underdense amorphous InGaZnO4 of density 5.53 g/cm³, O atom (bonded to 2 In and 2 Zn; 3.70 Å from the defect) at an O vacancy (charge +2; the missing O was bonded to 1 Ga and 2 Zn; nearest metals Zn at 2.3 Å, Ga at 2.3 Å, Ga at 3.0 Å, Zn at 3.2 Å and Ga at 3.8 Å)
functional: r2SCAN
remark: not checked against measurements; a learned potential made the glass; includes a lasting rearrangement of the glass; without the cell's charged background, about 0.2 eV higher per unit of positive charge; with the core hole its sign may differ
initial-state O 1s binding-energy shift (relative to its element's mean in the defect-free film): 0.22 eV
initial-state O 1s binding-energy shift (relative to the same atom without the defect): -0.29 eV

amorphous Ga-Zn oxide (Ga:Zn = 1:2), O atom (bonded to 4 Zn; 2.68 Å from the defect) at an O vacancy holding two H (charge 0; as two H on metals; the missing O was bonded to 1 Ga and 3 Zn; nearest metals Zn at 1.6 Å, Ga at 1.9 Å, Zn at 1.9 Å, Zn at 3.0 Å and Zn at 3.2 Å)
functional: r2SCAN
remark: not checked against measurements; a learned potential made the glass; with the core hole its sign may differ
initial-state O 1s binding-energy shift (relative to its element's mean in the defect-free film): -0.39 eV
initial-state O 1s binding-energy shift (relative to the same atom without the defect): -0.51 eV

amorphous-phase In2O3, O atom (neighbours In at 2.15 Å (which has 5 O), In at 2.16 Å (4 O), In at 2.23 Å (5 O), In at 2.30 Å (7 O); 2.69 Å from the defect) at an O vacancy holding two H (charge 0; as two H on metals; the missing O was bonded to 4 In; nearest metals In at 2.1 Å, In at 2.4 Å, In at 2.7 Å, In at 2.8 Å and In at 3.5 Å)
functional: r2SCAN
remark: not checked against measurements; a learned potential made the glass; includes a lasting rearrangement of the glass; with the core hole its sign may differ
initial-state O 1s binding-energy shift (relative to its element's mean in the defect-free film): 0.33 eV
initial-state O 1s binding-energy shift (relative to the same atom without the defect): 0.26 eV

a-In-Ga-O (cation ratio In:Ga = 1:1), O atom (bonded to 3 In; 3.00 Å from the defect) at interstitial H (charge +1; as a hydroxyl; nearest metals In at 2.6 Å, In at 2.7 Å, Ga at 2.8 Å, In at 2.8 Å and Ga at 2.9 Å)
functional: r2SCAN
remark: not checked against measurements; a learned potential made the glass; without the cell's charged background, about 0.2 eV higher per unit of positive charge; with the core hole its sign may differ
initial-state O 1s binding-energy shift (relative to its element's mean in the defect-free film): -0.16 eV
initial-state O 1s binding-energy shift (relative to the same atom without the defect): 0.10 eV

amorphous InGaZnO_x (In/Ga/Zn molar ratio 2/1/1), O atom (neighbours Ga at 1.91 Å (which has 4 O), Ga at 1.94 Å (4 O), Zn at 2.16 Å (4 O), In at 2.31 Å (5 O)), defect-free, quenched sample 1
functional: r2SCAN
remark: not checked against measurements; a learned potential made the glass
initial-state O 1s binding-energy shift (relative to its element's mean in the defect-free film): 0.40 eV

a-In-Ga-O (cation ratio In:Ga = 1:5), O atom (neighbours Ga at 1.84 Å (which has 4 O), Ga at 1.90 Å (5 O), Ga at 2.00 Å (5 O)), defect-free, quenched sample 2
functional: r2SCAN
remark: not checked against measurements; a learned potential made the glass
initial-state O 1s binding-energy shift (relative to its element's mean in the defect-free film): -0.01 eV

a-In-Zn-O (cation ratio In:Zn = 1:2), O atom (bonded to 1 In and 2 Zn; 2.83 Å from the defect) at interstitial H (charge -1; as a hydroxyl; nearest metals Zn at 2.4 Å, In at 2.4 Å, In at 2.8 Å, Zn at 3.0 Å and In at 3.0 Å)
functional: r2SCAN
remark: not checked against measurements; a learned potential made the glass; it may ionize in a larger cell; metals trap two of the electrons, and in HSE06 such forms are almost never as stable as charge +1; without the cell's charged background, about 0.2 eV higher per unit of positive charge; with the core hole its sign may differ
initial-state O 1s binding-energy shift (relative to its element's mean in the defect-free film): -0.29 eV
initial-state O 1s binding-energy shift (relative to the same atom without the defect): 0.01 eV

amorphous In-Zn oxide (In:Zn = 1:1), O atom (bonded to 2 In and 2 Zn; 3.34 Å from the defect) at interstitial H (charge -1; as a hydroxyl; nearest metals In at 2.6 Å, Zn at 2.6 Å, In at 2.6 Å, Zn at 2.7 Å and In at 2.9 Å)
functional: r2SCAN
remark: not checked against measurements; a learned potential made the glass; it may ionize in a larger cell; metals trap two of the electrons, and in HSE06 such forms are almost never as stable as charge +1; without the cell's charged background, about 0.2 eV higher per unit of positive charge; with the core hole its sign may differ
initial-state O 1s binding-energy shift (relative to its element's mean in the defect-free film): -0.13 eV
initial-state O 1s binding-energy shift (relative to the same atom without the defect): -0.03 eV

a-Ga-Zn-O (cation ratio Ga:Zn = 1:1), O atom (bonded to 2 Ga and 2 Zn; 3.32 Å from the defect) at interstitial H (charge +1; as a hydroxyl; nearest metals Ga at 2.2 Å, Zn at 2.4 Å, Zn at 2.5 Å, Zn at 2.6 Å and Ga at 2.7 Å)
functional: r2SCAN
remark: not checked against measurements; a learned potential made the glass; without the cell's charged background, about 0.2 eV higher per unit of positive charge; with the core hole its sign may differ
initial-state O 1s binding-energy shift (relative to its element's mean in the defect-free film): 0.74 eV
initial-state O 1s binding-energy shift (relative to the same atom without the defect): -0.07 eV

amorphous InGaZnO_x (In/Ga/Zn molar ratio 1/4/1), O atom (bonded to 2 Ga and 1 Zn; 3.96 Å from the defect) at interstitial H (charge -1; as H on metal; nearest metals Ga at 1.6 Å, Ga at 2.5 Å, In at 2.7 Å, Ga at 2.9 Å and Ga at 3.4 Å)
functional: r2SCAN
remark: not checked against measurements; a learned potential made the glass; usually not the lowest form at this charge; without the cell's charged background, about 0.2 eV higher per unit of positive charge; with the core hole its sign may differ
initial-state O 1s binding-energy shift (relative to its element's mean in the defect-free film): -0.40 eV
initial-state O 1s binding-energy shift (relative to the same atom without the defect): -0.08 eV

amorphous InGaZnO_x (In/Ga/Zn molar ratio 10/1/1), O atom (bonded to 5 In; to 4 In without the defect; 3.07 Å from the defect) at an O vacancy (charge 0; the missing O was bonded to 3 In; nearest metals In at 1.3 Å, In at 1.9 Å, In at 2.5 Å, In at 3.6 Å and In at 3.6 Å)
functional: r2SCAN
remark: not checked against measurements; a learned potential made the glass; includes a lasting rearrangement of the glass; with the core hole its sign may differ
initial-state O 1s binding-energy shift (relative to its element's mean in the defect-free film): 0.08 eV
initial-state O 1s binding-energy shift (relative to the same atom without the defect): 0.22 eV

amorphous InGaZnO_x (In/Ga/Zn molar ratio 1/3/6), O atom (bonded to 1 Ga and 2 Zn; 2.84 Å from the defect) at interstitial H (charge -1; as H on metal; nearest metals Zn at 1.6 Å, Ga at 2.4 Å, Zn at 2.8 Å, Zn at 2.9 Å and Zn at 3.0 Å)
functional: r2SCAN
remark: not checked against measurements; a learned potential made the glass; usually not the lowest form at this charge; without the cell's charged background, about 0.2 eV higher per unit of positive charge; with the core hole its sign may differ
initial-state O 1s binding-energy shift (relative to its element's mean in the defect-free film): -0.33 eV
initial-state O 1s binding-energy shift (relative to the same atom without the defect): -0.07 eV

amorphous In-Ga-Zn oxide (In:Ga:Zn = 2:1:2), O atom (bonded to 1 In and 2 Zn; 3.34 Å from the defect) at an O vacancy (charge 0; the missing O was bonded to 1 In, 1 Ga and 1 Zn; nearest metals Ga at 1.5 Å, Zn at 1.6 Å, In at 2.2 Å, Zn at 3.3 Å and Zn at 3.4 Å)
functional: r2SCAN
remark: not checked against measurements; a learned potential made the glass; with the core hole its sign may differ
initial-state O 1s binding-energy shift (relative to its element's mean in the defect-free film): -0.39 eV
initial-state O 1s binding-energy shift (relative to the same atom without the defect): -0.04 eV

amorphous In-Ga oxide (In:Ga = 3:1), O atom (bonded to 3 In; 3.30 Å from the defect) at interstitial H (charge +1; as a hydroxyl; nearest metals Ga at 2.3 Å, In at 2.6 Å, In at 2.8 Å, In at 3.0 Å and In at 3.0 Å)
functional: r2SCAN
remark: not checked against measurements; a learned potential made the glass; without the cell's charged background, about 0.2 eV higher per unit of positive charge; with the core hole its sign may differ
initial-state O 1s binding-energy shift (relative to its element's mean in the defect-free film): -0.46 eV
initial-state O 1s binding-energy shift (relative to the same atom without the defect): 0.02 eV

amorphous InGaZnO_x (In/Ga/Zn molar ratio 3/2/1), O atom (bonded to 1 In, 1 Ga and 1 Zn; to 2 In, 1 Ga and 1 Zn without the defect; 3.35 Å from the defect) at interstitial H (charge -1; as H on metal; nearest metals In at 1.7 Å, Zn at 2.8 Å, In at 3.1 Å, Ga at 3.2 Å and Ga at 3.2 Å)
functional: r2SCAN
remark: not checked against measurements; a learned potential made the glass; usually not the lowest form at this charge; without the cell's charged background, about 0.2 eV higher per unit of positive charge; with the core hole its sign may differ
initial-state O 1s binding-energy shift (relative to its element's mean in the defect-free film): 0.14 eV
initial-state O 1s binding-energy shift (relative to the same atom without the defect): -0.33 eV

amorphous InGaZnO_x (In/Ga/Zn molar ratio 3/1/2), O atom (bonded to 3 In and 1 Ga; 3.94 Å from the defect) at an O vacancy (charge +2; the missing O was bonded to 3 In and 1 Zn; nearest metals Zn at 1.9 Å, In at 1.9 Å, In at 2.6 Å, In at 2.9 Å and In at 3.0 Å)
functional: r2SCAN
remark: not checked against measurements; a learned potential made the glass; without the cell's charged background, about 0.2 eV higher per unit of positive charge; with the core hole its sign may differ
initial-state O 1s binding-energy shift (relative to its element's mean in the defect-free film): 0.55 eV
initial-state O 1s binding-energy shift (relative to the same atom without the defect): 0.04 eV